DFT results

the potassium zinc oxide K$_2$Zn$_3$O$_4$ in C2/c was studied in HSE06 hybrid DFT, where its lattice thermal conductivity along the most conductive direction at 300 K from the Boltzmann transport equation with HSE06 equals 3.35 W m⁻¹ K⁻¹.
Within r2SCAN meta-GGA, BaCaAg3 in Cmcm is found to have a ρ$_{calc}$ of 5.83 g/cm3, an energy relative to competing phases of 17 meV/atom, a cohesive energy E$_c$ of 2.83 eV/atom and a N(E$_F$) of 0.48 per eV per atom.
Mg$_6$SeS$_5$ in C2/m was studied in HSE06 hybrid DFT, where its calculated E$_{gap}$ equals 3.53 eV.
InAlN2 in Pmc21 was studied in r²SCAN+rVV10, where its K$_0$ equals 175 GPa.